{"compound": "rutile TiO2 with 1 Mg for Ti and 1 O vacancy in 8 formula units", "system": "lowest arrangement found, (101) film clamped to the lattice of RuO2, space group P1, the ideal rutile cell's axes, single domain at 0 K and fixed strain", "method": "LDA", "remark": "the same calculation in r2SCAN+rVV10 missed its lab check; for one orientation of the dopants; undoped rutile TiO2 comes out much too soft", "effective out-of-plane k value over ±1 MV/cm": 69.6, "P_ind normal to the film (E = 1 MV/cm, stiffer sense) [μC/cm2]": 5.99, "out-of-plane W_st at 1 MV/cm (stiffer field polarity) [J/cm³]": 2.95}
{"compound": "Sr₃Zr₂O₇ member of the Ruddlesden-Popper homologous series", "system": "(001) film at 0% biaxial strain, space group Cmc21, the ideal Ruddlesden-Popper cell's axes a ≤ b, single domain at 0 K and fixed strain", "method": "r2SCAN+rVV10 with PBEsol's Born charges and ε∞", "remark": "not checked against measurements", "effective out-of-plane k value over ±1 MV/cm": 18.2, "P_ind normal to the film (E = 1 MV/cm) [μC/cm2]": 1.52, "electrostatic energy density stored at 1 MV/cm along the film normal [J/cm³]": 0.76}
{"compound": "anatase TiO2 with 2 La for Ti and 2 interstitial Li in 8 formula units", "system": "lowest arrangement found, stress-free, space group P-1, the ideal anatase cell's axes a ≤ b, single domain at 0 K and fixed strain", "method": "PBEsol", "remark": "the same calculation in r2SCAN+rVV10 missed its lab check; the anatase cell is partly reconstructed", "large-signal permittivity along a over ±1 MV/cm": 54.9, "induced dipole moment per unit volume along a at 1 MV/cm [μC/cm2]": 4.77, "W_st (1 MV/cm, E ∥ a) [J/cm³]": 2.41}
{"compound": "TiO₂/SnO₂ superlattice (rutile phase, (100) stacking)", "system": "2 and 2 cation planes in turn, stress-free, space group Pc, the ideal rutile cell's axes, single domain at 0 K and fixed strain", "method": "r2SCAN+rVV10 with PBEsol's Born charges and ε∞", "remark": "this method missed its lab check; the cell is polar, so this may be a frozen ferroelectric's response; undoped rutile TiO2 comes out much too soft", "out-of-plane dielectric constant between fields of ±1 MV/cm": 20.7, "out-of-plane ΔP at E = 1 MV/cm [μC/cm2]": 1.75, "dielectric energy density under a field of 1 MV/cm applied normal to the layers [J/cm³]": 0.87}
{"compound": "TiO₂:Al,H (rutile, 1 Al_Ti + 1 H_i in 8 f.u.)", "system": "lowest arrangement found, (101) film clamped to the lattice of SnO2, space group P1, the ideal rutile cell's axes, single domain at 0 K and fixed strain", "method": "PBEsol", "remark": "the same calculation in r2SCAN+rVV10 missed its lab check; for one orientation of the dopants; the cell is polar, so this may be a frozen ferroelectric's response; undoped rutile TiO2 comes out much too soft", "effective out-of-plane k value over ±1 MV/cm": 66.1, "P_ind normal to the film (E = 1 MV/cm, stiffer sense) [μC/cm2]": 5.69, "out-of-plane W_st at 1 MV/cm (stiffer field polarity) [J/cm³]": 2.83}
{"compound": "rutile TiO₂ with 1 Ti replaced by Ge in a supercell of 8 formula units", "system": "(101) film clamped to the lattice of IrO2, space group P-1, the ideal rutile cell's axes, single domain at 0 K and fixed strain", "method": "PBEsol", "remark": "the same calculation in r2SCAN+rVV10 missed its lab check; undoped rutile TiO2 comes out much too soft", "effective out-of-plane k value over ±1 MV/cm": 158, "P_ind normal to the film (E = 1 MV/cm) [μC/cm2]": 13.89, "electrostatic energy density stored at 1 MV/cm along the film normal [J/cm³]": 6.55}
{"compound": "perovskite compound SrHfO₃", "system": "(001) film at -3% biaxial strain, space group I4/mcm, pseudocubic axes a ≤ b, single domain at 0 K and fixed strain", "method": "PBEsol", "remark": "not checked against measurements; its symmetry isn't settled", "effective out-of-plane k value over ±1 MV/cm": 30.8, "P_ind normal to the film (E = 1 MV/cm) [μC/cm2]": 2.64, "electrostatic energy density stored at 1 MV/cm along the film normal [J/cm³]": 1.32}
{"compound": "perovskite SrTiO3 with 3 Sn for Ti in 8 formula units", "system": "one quasi-random cell, stress-free, space group P1, pseudocubic axes a ≤ b ≤ c, single domain at 0 K and fixed strain", "method": "LDA", "remark": "the same calculation in r2SCAN+rVV10 missed its lab check; functionals disagree on how polar it is; seems to include a switch that may be irreversible; the cell is polar, so this may be a frozen ferroelectric's response; omits the quantum motion that keeps real SrTiO3 non-polar", "effective dielectric constant along the b axis over a ±1 MV/cm field range": 127, "induced polarization ΔP_b at 1 MV/cm (E ∥ b, polarity with the weaker response) [μC/cm2]": 7.82, "stored energy density ∫E dP from 0 to 1 MV/cm along b, on the stiffer side of the P–E curve [J/cm³]": 3.11, "change in polarization on applying 1 MV/cm along the softer of the ±b directions [μC/cm2]": 14.41, "stored energy density ∫E dP from 0 to 1 MV/cm along b, on the softer side of the P–E curve [J/cm³]": 3.16}
{"compound": "rutile-phase TiO₂ containing 2 B in place of Ti and 1 vacant O site per 16 formula units", "system": "lowest arrangement found, stress-free, space group P1, the ideal rutile cell's axes a ≤ b, single domain at 0 K and fixed strain", "method": "r2SCAN+rVV10 with PBEsol's Born charges and ε∞", "remark": "this method missed its lab check; the cell is polar, so this may be a frozen ferroelectric's response; undoped rutile TiO2 comes out much too soft", "large-signal permittivity along c over ±1 MV/cm": 81.8, "field-induced polarisation along c at 1 MV/cm, stiffer sense [μC/cm2]": 7.05, "dielectric energy density at 1 MV/cm along the stiffer of the ±c directions [J/cm³]": 3.48, "field-induced polarisation along c at 1 MV/cm, softer sense [μC/cm2]": 7.26, "W_st at 1 MV/cm (field along the softer of ±c) [J/cm³]": 3.63}
{"compound": "anatase-type TiO₂ doped with 1 Ti-site Sc and 1 O-site F per 8 formula units", "system": "lowest arrangement found, stress-free, space group Cmm2, the ideal anatase cell's axes a ≤ b, single domain at 0 K and fixed strain", "method": "r2SCAN+rVV10 with PBEsol's Born charges and ε∞", "remark": "this method missed its lab check", "effective dielectric constant along the b axis over a ±1 MV/cm field range": 66.3, "b-axis polarisation at 1 MV/cm relative to zero field [μC/cm2]": 5.78, "charged energy density for a b-axis field of 1 MV/cm [J/cm³]": 2.85}
{"compound": "TiO₂/SiO₂ superlattice (rutile phase, (110) stacking)", "system": "1 and 1 cation planes in turn, stress-free, space group Pmm2, the ideal rutile cell's axes a ≤ b, single domain at 0 K and fixed strain", "method": "r2SCAN+rVV10 with PBEsol's Born charges and ε∞", "remark": "this method missed its lab check; the cell is polar, so this may be a frozen ferroelectric's response; undoped rutile TiO2 comes out much too soft", "out-of-plane dielectric constant between fields of ±1 MV/cm": 24.9, "out-of-plane ΔP at E = 1 MV/cm [μC/cm2]": 2.12, "dielectric energy density under a field of 1 MV/cm applied normal to the layers [J/cm³]": 1.06}
{"compound": "(Er, F) co-doped rutile TiO₂ with 1 Er replacing Ti and 1 F replacing O in 8 formula units", "system": "lowest arrangement found, stress-free, space group Cm, the ideal rutile cell's axes a ≤ b, single domain at 0 K and fixed strain", "method": "r2SCAN+rVV10 with PBEsol's Born charges and ε∞", "remark": "this method missed its lab check; seems to include a switch that may be irreversible; the cell is polar, so this may be a frozen ferroelectric's response; undoped rutile TiO2 comes out much too soft", "effective dielectric constant along the b axis over a ±1 MV/cm field range": 140, "induced polarization ΔP_b at 1 MV/cm (E ∥ b, polarity with the weaker response) [μC/cm2]": 7.36, "stored energy density ∫E dP from 0 to 1 MV/cm along b, on the stiffer side of the P–E curve [J/cm³]": 3.63, "change in polarization on applying 1 MV/cm along the softer of the ±b directions [μC/cm2]": 17.33, "stored energy density ∫E dP from 0 to 1 MV/cm along b, on the softer side of the P–E curve [J/cm³]": 4.55}
{"compound": "perovskite BaTiO3", "system": "stress-free, space group R3m, pseudocubic axes a ≤ b ≤ c, single domain at 0 K and fixed strain", "method": "r2SCAN+rVV10 with PBEsol's Born charges and ε∞", "remark": "this method missed its lab check; the cell is polar, so this may be a frozen ferroelectric's response", "effective dielectric constant along the b axis over a ±1 MV/cm field range": 53.4, "induced polarization ΔP_b at 1 MV/cm (E ∥ b, polarity with the weaker response) [μC/cm2]": 3.73, "stored energy density ∫E dP from 0 to 1 MV/cm along b, on the stiffer side of the P–E curve [J/cm³]": 1.78, "change in polarization on applying 1 MV/cm along the softer of the ±b directions [μC/cm2]": 5.56, "stored energy density ∫E dP from 0 to 1 MV/cm along b, on the softer side of the P–E curve [J/cm³]": 3.06}
{"compound": "anatase TiO₂:Ge (3 Ge_Ti per 8 f.u.)", "system": "one quasi-random cell, stress-free, space group P2, the ideal anatase cell's axes a ≤ b, single domain at 0 K and fixed strain", "method": "LDA", "remark": "the same calculation in r2SCAN+rVV10 missed its lab check", "effective dielectric constant along the b axis over a ±1 MV/cm field range": 25.4, "b-axis polarisation at 1 MV/cm relative to zero field [μC/cm2]": 2.16, "charged energy density for a b-axis field of 1 MV/cm [J/cm³]": 1.08}
{"compound": "perovskite compound BaSnO₃", "system": "(001) film at 0% biaxial strain, space group I4/mcm, pseudocubic axes a ≤ b, single domain at 0 K and fixed strain", "method": "PBEsol", "remark": "not checked against measurements; its symmetry isn't settled; the gap is narrow, which makes responses unsure", "effective out-of-plane k value over ±1 MV/cm": 21.6, "P_ind normal to the film (E = 1 MV/cm) [μC/cm2]": 1.83, "electrostatic energy density stored at 1 MV/cm along the film normal [J/cm³]": 0.91}
{"compound": "TiO₂ (rutile)", "system": "(100) film strained 50% of the way to the lattice of RuO2, space group Pnn2, the ideal rutile cell's axes, single domain at 0 K and fixed strain", "method": "r2SCAN+rVV10 with PBEsol's Born charges and ε∞", "remark": "this method missed its lab check; functionals disagree on how polar it is; the cell is polar, so this may be a frozen ferroelectric's response; undoped rutile TiO2 comes out much too soft", "effective out-of-plane k value over ±1 MV/cm": 305, "P_ind normal to the film (E = 1 MV/cm) [μC/cm2]": 26.91, "electrostatic energy density stored at 1 MV/cm along the film normal [J/cm³]": 11.64}
{"compound": "rutile TiO2 with 2 Mg for Ti and 2 O vacancies in 8 formula units", "system": "lowest arrangement found, stress-free, space group P1, the ideal rutile cell's axes a ≤ b, single domain at 0 K and fixed strain", "method": "PBEsol", "remark": "the same calculation in r2SCAN+rVV10 missed its lab check; the rutile cell is probably only metastable; undoped rutile TiO2 comes out much too soft", "effective dielectric constant along the b axis over a ±1 MV/cm field range": 26.4, "induced polarization ΔP_b at 1 MV/cm (E ∥ b, polarity with the weaker response) [μC/cm2]": 2.24, "stored energy density ∫E dP from 0 to 1 MV/cm along b, on the stiffer side of the P–E curve [J/cm³]": 1.11, "change in polarization on applying 1 MV/cm along the softer of the ±b directions [μC/cm2]": 2.26, "stored energy density ∫E dP from 0 to 1 MV/cm along b, on the softer side of the P–E curve [J/cm³]": 1.13}
{"compound": "anatase TiO2", "system": "(001) film at +1% biaxial strain, space group I41/amd, the ideal anatase cell's axes a ≤ b, single domain at 0 K and fixed strain", "method": "PBEsol", "remark": "the same calculation in r2SCAN+rVV10 missed its lab check", "effective out-of-plane k value over ±1 MV/cm": 29.0, "P_ind normal to the film (E = 1 MV/cm) [μC/cm2]": 2.48, "electrostatic energy density stored at 1 MV/cm along the film normal [J/cm³]": 1.24}
{"compound": "Ga/Nb-substituted BaTiO₃ in the perovskite structure (1 Ti-site Ga and 1 Ti-site Nb per 8 f.u.)", "system": "lowest arrangement found, stress-free, space group Cm, pseudocubic axes a ≤ b ≤ c, single domain at 0 K and fixed strain", "method": "r2SCAN+rVV10 with PBEsol's Born charges and ε∞", "remark": "this method missed its lab check; seems to include a switch that may be irreversible; the cell is polar, so this may be a frozen ferroelectric's response", "effective dielectric constant along the b axis over a ±1 MV/cm field range": 123, "induced polarization ΔP_b at 1 MV/cm (E ∥ b, polarity with the weaker response) [μC/cm2]": 5.39, "stored energy density ∫E dP from 0 to 1 MV/cm along b, on the stiffer side of the P–E curve [J/cm³]": 2.50, "change in polarization on applying 1 MV/cm along the softer of the ±b directions [μC/cm2]": 16.20, "stored energy density ∫E dP from 0 to 1 MV/cm along b, on the softer side of the P–E curve [J/cm³]": 6.07}
{"compound": "Bi/Li-substituted SrTiO₃ in the perovskite structure (1 Sr-site Bi and 1 Sr-site Li per 8 f.u.)", "system": "lowest arrangement found, stress-free, space group P4mm, pseudocubic axes a ≤ b ≤ c, single domain at 0 K and fixed strain", "method": "r2SCAN+rVV10 with PBEsol's Born charges and ε∞", "remark": "this method missed its lab check; the cell is polar, so this may be a frozen ferroelectric's response; omits the quantum motion that keeps real SrTiO3 non-polar", "effective dielectric constant along the b axis over a ±1 MV/cm field range": 91.2, "b-axis polarisation at 1 MV/cm relative to zero field [μC/cm2]": 7.99, "charged energy density for a b-axis field of 1 MV/cm [J/cm³]": 3.84}
{"compound": "anatase TiO₂:Ge (7 Ge_Ti per 8 f.u.)", "system": "one quasi-random cell, stress-free, space group P-42m, the ideal anatase cell's axes a ≤ b, single domain at 0 K and fixed strain", "method": "r2SCAN+rVV10 with PBEsol's Born charges and ε∞", "remark": "this method missed its lab check", "effective dielectric constant along the b axis over a ±1 MV/cm field range": 13.6, "b-axis polarisation at 1 MV/cm relative to zero field [μC/cm2]": 1.11, "charged energy density for a b-axis field of 1 MV/cm [J/cm³]": 0.56}
{"compound": "coherent, periodic multilayer of rock-salt-type SrO and BaO with layers parallel to (111)", "system": "2 and 1 cation planes in turn, stress-free, space group P-3m1, pseudocubic axes a ≤ b ≤ c, single domain at 0 K and fixed strain", "method": "LDA", "remark": "not checked against measurements", "out-of-plane dielectric constant between fields of ±1 MV/cm": 26.5, "out-of-plane ΔP at E = 1 MV/cm [μC/cm2]": 2.26, "dielectric energy density under a field of 1 MV/cm applied normal to the layers [J/cm³]": 1.14}
{"compound": "Ruddlesden-Popper Sr2TiO4 with 2 Ca for Sr in 4 formula units", "system": "lowest arrangement found, stress-free, space group Cmm2, the ideal Ruddlesden-Popper cell's axes a ≤ b, single domain at 0 K and fixed strain", "method": "LDA", "remark": "the same calculation in r2SCAN+rVV10 missed its lab check; its symmetry isn't settled", "effective dielectric constant along the b axis over a ±1 MV/cm field range": 71.5, "b-axis polarisation at 1 MV/cm relative to zero field [μC/cm2]": 6.24, "charged energy density for a b-axis field of 1 MV/cm [J/cm³]": 2.93}
{"compound": "rutile TiO2", "system": "(101) film clamped to the lattice of WO2, space group P1, the ideal rutile cell's axes, single domain at 0 K and fixed strain", "method": "PBEsol", "remark": "the same calculation in r2SCAN+rVV10 missed its lab check; undoped rutile TiO2 comes out much too soft", "effective out-of-plane k value over ±1 MV/cm": 104, "P_ind normal to the film (E = 1 MV/cm, stiffer sense) [μC/cm2]": 9.12, "out-of-plane W_st at 1 MV/cm (stiffer field polarity) [J/cm³]": 4.58}